DFT results

formula, symmetry, theory, mean atomic volume [Å3/atom]
Ca3Zn4Sn4, "Immm, orthorhombic", r²SCAN, 23